First-principles data

CsGaSe₂O₈ in C2/m / r²SCAN / quadrupole coupling size (Ga) 5.83 MHz / highest NQR line (Ga) 3.02 MHz / field gradient Vzz (Se) -5.68 ×10²¹ V/m² / field gradient's asymmetry (Se) 0.34
perovskite VMnO₃ in Pnma / r²SCAN+U / quadrupole coupling size (V) 3.59 MHz / highest NQR line (V) 0.715 MHz
Na3Mn2TaSe6 in C2/m / r²SCAN / quadrupole coupling size (Ta) 102 MHz / highest NQR line (Ta) 21.6 MHz
PdLaCaSi₃ in Fmmm / r²SCAN / quadrupole coupling size (La) 14.2 MHz / highest NQR line (La) 2.86 MHz / field gradient Vzz (Pd) 15.8 ×10²¹ V/m² / field gradient's asymmetry (Pd) 0.09 / quadrupole coupling size (Pd) 253 MHz / highest NQR line (Pd) 75.8 MHz
LaSbO4 in I41/a / r²SCAN / quadrupole coupling size (Sb) 92.3 MHz / highest NQR line (Sb) 27.7 MHz / field gradient Vzz (O) 11.8 ×10²¹ V/m² / field gradient's asymmetry (O) 0.05 / quadrupole coupling size (O) 7.31 MHz / highest NQR line (O) 2.19 MHz
hexagonal BaTiS3 in P63/mmc / r²SCAN / quadrupole coupling size (Ti) 13.2 MHz / highest NQR line (Ti) 2.82 MHz / field gradient Vzz (S) -3.11 ×10²¹ V/m² / field gradient's asymmetry (S) 0.07 / quadrupole coupling size (S) 5.21 MHz / highest NQR line (S) 2.61 MHz
Na2BiAcF8 in Pmmm / r²SCAN / quadrupole coupling size (Bi) 58.5 MHz / highest NQR line (Bi) 9.54 MHz / field gradient Vzz (Ac) 7.08 ×10²¹ V/m² / field gradient's asymmetry (Ac) 0.87
IrRuCo in Cmcm / r²SCAN / quadrupole coupling size (Ru) 15.9 MHz / highest NQR line (Ru) 4.40 MHz
EuAl2Se4 in Cccm / r²SCAN+rVV10 / quadrupole coupling size (Al) 3.11 MHz / highest NQR line (Al) 0.915 MHz
Ca6N3H2I in P-3m1 / r²SCAN / quadrupole coupling size (I) 501 MHz / highest NQR line (I) 150 MHz
GaIn₂Te₄ in I4̄2m / r²SCAN+rVV10 / quadrupole coupling size (Ga) 21.3 MHz / highest NQR line (Ga) 10.6 MHz / field gradient Vzz (Te) -26.6 ×10²¹ V/m² / field gradient's asymmetry (Te) 0.40
PdSrBaO₃ in C2/m / r²SCAN / quadrupole coupling size (Sr) 13.1 MHz / highest NQR line (Sr) 2.00 MHz
Ta₃ScCa₄N₈ in R3̄m / r²SCAN / quadrupole coupling size (Ta) 687 MHz / highest NQR line (Ta) 147 MHz
Ta₂PbTl₂O₇ in I4/mmm / r²SCAN / quadrupole coupling size (Ta) 837 MHz / highest NQR line (Ta) 179 MHz
PdNi₂Sb in Pmmn / r²SCAN / quadrupole coupling size (Pd) 24.1 MHz / highest NQR line (Pd) 7.03 MHz / field gradient Vzz (Sb) -2.08 ×10²¹ V/m² / field gradient's asymmetry (Sb) 0.73 / quadrupole coupling size (Sb) 27.3 MHz / highest NQR line (Sb) 7.54 MHz
InPdMg in Pnma / r²SCAN / quadrupole coupling size (Pd) 47.1 MHz / highest NQR line (Pd) 13.4 MHz / field gradient Vzz (In) -9.72 ×10²¹ V/m² / field gradient's asymmetry (In) 0.81 / quadrupole coupling size (In) 181 MHz / highest NQR line (In) 28.6 MHz
WFr₂I₆ in Fm3̄m / r²SCAN+U+rVV10 / quadrupole coupling size (I) 715 MHz / highest NQR line (I) 213 MHz
ZrScLa₂P₄ in P2/m / r²SCAN / quadrupole coupling size (Zr) 5.35 MHz / highest NQR line (Zr) 1.53 MHz
ZnEuIO₆ in P312 / r²SCAN / quadrupole coupling size (I) 11.1 MHz / highest NQR line (I) 3.09 MHz / field gradient Vzz (O) 13.8 ×10²¹ V/m² / field gradient's asymmetry (O) 0.40 / quadrupole coupling size (O) 8.52 MHz / highest NQR line (O) 2.48 MHz
Au₆Mg₃Sr₂ in R3̄c / r²SCAN / quadrupole coupling size (Mg) 7.48 MHz / highest NQR line (Mg) 2.04 MHz
Mo₂TbKO₈ in Pbcn / r²SCAN / quadrupole coupling size (Mo) 4.61 MHz / highest NQR line (Mo) 1.34 MHz
FeAcN₂ in P3₁21 / r²SCAN / quadrupole coupling size (N) 0.786 MHz / highest NQR line (N) 0.673 MHz
WRbCsSe₄ in P2₁/m / r²SCAN+rVV10 / quadrupole coupling size (Rb) 8.16 MHz / highest NQR line (Rb) 4.46 MHz / field gradient Vzz (W) -2.31 ×10²¹ V/m² / field gradient's asymmetry (W) 0.94
Zn₂PdMgSc₄ in R3̄m / r²SCAN / quadrupole coupling size (Pd) 84.5 MHz / highest NQR line (Pd) 25.4 MHz / field gradient Vzz (Zn) 1.40 ×10²¹ V/m² / field gradient's asymmetry (Zn) 0.00 / quadrupole coupling size (Zn) 4.14 MHz / highest NQR line (Zn) 1.24 MHz
Ru₃Zr₃Ge₂B in P6̄2m / r²SCAN / quadrupole coupling size (Ru) 58.3 MHz / highest NQR line (Ru) 16.3 MHz / field gradient Vzz (Ge) -0.30 ×10²¹ V/m² / field gradient's asymmetry (Ge) 0.00 / quadrupole coupling size (Ge) 1.40 MHz / highest NQR line (Ge) 0.233 MHz
Ga₃PtRhSc₃Ge in P6̄ / r²SCAN / quadrupole coupling size (Ge) 44.0 MHz / highest NQR line (Ge) 7.34 MHz
Ni2AlO2(BO3) in Pbam / r²SCAN+U / quadrupole coupling size (B) 2.61 MHz / highest NQR line (B) 1.31 MHz
Fe₁₄MoGe in Cmmm / r²SCAN / quadrupole coupling size (Ge) 14.2 MHz / highest NQR line (Ge) 2.16 MHz
La₂BaS₄ in Cmcm / r²SCAN+rVV10 / quadrupole coupling size (La) 35.7 MHz / highest NQR line (La) 7.38 MHz
Pt2PdGa in Fmmm / r²SCAN / quadrupole coupling size (Ga) 16.5 MHz / highest NQR line (Ga) 8.53 MHz
ZnPd₄Ni₂ in C2/m / r²SCAN / quadrupole coupling size (Zn) 4.34 MHz / highest NQR line (Zn) 1.23 MHz
NbCsS₃ in P2₁/m / r²SCAN+rVV10 / quadrupole coupling size (Nb) 31.1 MHz / highest NQR line (Nb) 4.94 MHz